[DFT-HSE06] Al2Cu in #164: density of states within about 0.2 eV of the Fermi energy = 0.245 states/eV per atom
[r2SCAN+rVV10] orthorhombic GeRh, under +2.25% shear between [010] and [001]: density of states within about 0.2 eV of the Fermi energy = 0.442 states/eV per atom, E(ε) − E(0) = 2.007 meV/atom, shear stress = 1.902 GPa
[SOGGA11] C3HfNb2W in #160: density of states within about 0.2 eV of the Fermi energy = 0.363 states/eV per atom
[MS1] ZrGaMg2 in I4/mmm: density of states within about 0.2 eV of the Fermi energy = 0.913 states/eV per atom, average Fermi velocity = 3.517 10⁵ m/s
[BEEF-vdW] AlCu5Zn4 in #123: density of states within about 0.2 eV of the Fermi energy = 0.226 states/eV per atom
[DFT (LDA)] C3Ta2TiV in #8: density of states within about 0.2 eV of the Fermi energy = 0.461 states/eV per atom
[HSE12] Ag2AlBaMg in #119: density of states within about 0.2 eV of the Fermi energy = 0.380 states/eV per atom
[DFT (LDA)] AlAs2Ga3N2 in #6: density of states within about 0.2 eV of the Fermi energy = 0.036 states/eV per atom
[DFT-HSE06] CoSi2TiY2 in #115: density of states within about 0.2 eV of the Fermi energy = 0.309 states/eV per atom, spin polarisation in the vicinity of the Fermi level = 11.25 %, largest local magnetic moment (spin contribution) = 1.829 μB
[DFT-PBEsol] Pt2In in P63/mmc, -2% biaxial strain in the (0001) plane: density of states within about 0.2 eV of the Fermi energy = 0.267 states/eV per atom, E(ε) − E(0) = 19.04 meV/atom, mean biaxial stress (tension positive) = -9.509 GPa
[BLYP] Ge2IrLaMg in #119, +3.6% [001] uniaxial strain, lateral dimensions fixed: density of states within about 0.2 eV of the Fermi energy = 0.556 states/eV per atom, E(ε) − E(0) = 10.44 meV/atom, σ (uniaxial, tension positive) = 3.865 GPa
[DFT-HSE06] Bi2GeSe2Te2 in #166, at p = 6 GPa (remark: doubtful): density of states within about 0.2 eV of the Fermi energy = 0.379 states/eV per atom
[DFT-PBEsol] Al2Cu4Ni in #166, +2.4% uniaxial strain parallel to [11-20]: density of states within about 0.2 eV of the Fermi energy = 0.373 states/eV per atom, E(ε) − E(0) = 2.084 meV/atom, σ (uniaxial, tension positive) = 2.442 GPa
[BEEF-vdW] MoS2Se2Ta, two-dimensional crystal: density of states within about 0.2 eV of the Fermi energy = 0.553 states/eV per atom
[DFT (LDA)] VO2 in Fmm2, on the lattice of TaO2: density of states within about 0.2 eV of the Fermi energy = 0.688 states/eV per atom, average Fermi velocity = 1.688 10⁵ m/s, spin polarisation in the vicinity of the Fermi level = -24.32 %, largest local magnetic moment (spin contribution) = 0.393 μB
[DFT (LDA)] CMoNZr in #99: density of states within about 0.2 eV of the Fermi energy = 0.564 states/eV per atom